Simulation summary

Compound  Space group  Theory  Result
Ce2SeCl2  R-3m, rhombohedral  r2SCAN+rVV10  electrons per atom (filled shells, Cl 3p) 5.4; band centre from the Fermi level (filled shells, Cl 3p) -5.76 eV
TiPd6Al5  Immm, orthorhombic  r2SCAN  electrons per atom (filled shells, Ti 3d) 2.7; band centre from the Fermi level (filled shells, Ti 3d) -2.61 eV; electrons per atom (filled shells, Pd 4d) 9.3; band centre from the Fermi level (filled shells, Pd 4d) -4.14 eV; electrons per atom (filled shells, Al 3p) 2.2; band centre from the Fermi level (filled shells, Al 3p) -4.12 eV
K2Na3Pb  R-3m, rhombohedral  r2SCAN  electrons per atom (filled shells, K 3p) 6.0; band centre from the Fermi level (filled shells, K 3p) -15.92 eV; electrons per atom (filled shells, Pb 6s) 1.9; band centre from the Fermi level (filled shells, Pb 6s) -8.12 eV; electrons per atom (filled shells, Pb 6p) 3.6; band centre from the Fermi level (filled shells, Pb 6p) -1.14 eV
Cs3Ca2H7  I4/mmm  r2SCAN  electrons per atom (filled shells, Cs 5p) 6.0; band centre from the valence band top (filled shells, Cs 5p) -7.66 eV; electrons per atom (filled shells, H 1s) 1.6; band centre from the valence band top (filled shells, H 1s) -0.77 eV
Ba2MgAl2Sb4  C2/m, monoclinic  r2SCAN+rVV10  electrons per atom (filled shells, Ba 5p) 6.0; band centre from the valence band top (filled shells, Ba 5p) -14.29 eV; electrons per atom (filled shells, Al 3p) 2.0; electrons per atom (filled shells, Sb 5s) 1.6; band centre from the valence band top (filled shells, Sb 5s) -9.28 eV; electrons per atom (filled shells, Sb 5p) 4.3
CdGa2Br6  C2/c  r2SCAN+rVV10  electrons per atom (filled shells, Cd 4d) 10; band centre from the valence band top (filled shells, Cd 4d) -6.97 eV; electrons per atom (filled shells, Ga 4s) 1.1; band centre from the valence band top (filled shells, Ga 4s) -6.24 eV; electrons per atom (filled shells, Ga 4p) 1.7; electrons per atom (filled shells, Br 4p) 5.4
NbSe2IBr  P-1, triclinic  r2SCAN+rVV10  electrons per atom (filled shells, Nb 4d) 4.0; electrons per atom (filled shells, Se 4p) 4.1; band centre from the valence band top (filled shells, Se 4p) -3.70 eV; electrons per atom (filled shells, I 5p) 5.2; band centre from the valence band top (filled shells, I 5p) -2.43 eV; electrons per atom (filled shells, Br 4p) 5.3
Lu2OsPd  P4/mmm, tetragonal  r2SCAN  electrons per atom (filled shells, Pd 4d) 9.3; band centre from the Fermi level (filled shells, Pd 4d) -3.53 eV
Sr5In4Sn  P4/mmm  r2SCAN  electrons per atom (filled shells, Sn 5p) 3.6; band centre from the Fermi level (filled shells, Sn 5p) -1.62 eV
BaLa14Y  Amm2, orthorhombic  r2SCAN  electrons per atom (filled shells, Y 4d) 1.8; band centre from the Fermi level (filled shells, Y 4d) -0.79 eV
CsCl-type LaIn  Pm-3m  r2SCAN  electrons per atom (filled shells, In 5p) 1.9; band centre from the Fermi level (filled shells, In 5p) -1.46 eV
Ra3Y4O9  R32  r2SCAN  electrons per atom (filled shells, Y 4d) 1.3; band centre from the valence band top (filled shells, Y 4d) -1.77 eV; electrons per atom (filled shells, O 2p) 5.1; band centre from the valence band top (filled shells, O 2p) -1.15 eV
CePN3  Cmcm, orthorhombic  r2SCAN  electrons per atom (filled shells, N 2p) 4.1; band centre from the valence band top (filled shells, N 2p) -2.50 eV
C10H12F6FeN4O6S2  P-1  r2SCAN+rVV10  electrons per atom (filled shells, Fe 3d) 6.1; band centre from the valence band top (filled shells, Fe 3d) -3.13 eV; electrons per atom (filled shells, C 2p) 2.4; band centre from the valence band top (filled shells, C 2p) -6.90 eV; electrons per atom (filled shells, O 2p) 4.8; band centre from the valence band top (filled shells, O 2p) -5.15 eV
Y2Pd2In  Cmmm, orthorhombic  r2SCAN  electrons per atom (filled shells, Y 4d) 1.9; band centre from the Fermi level (filled shells, Y 4d) -2.39 eV; electrons per atom (filled shells, Pd 4d) 9.3; band centre from the Fermi level (filled shells, Pd 4d) -3.42 eV; electrons per atom (filled shells, In 5s) 1.2; band centre from the Fermi level (filled shells, In 5s) -5.69 eV
C3H7NO2  P212121  r2SCAN+rVV10  electrons per atom (filled shells, N 2p) 3.6; band centre from the valence band top (filled shells, N 2p) -6.61 eV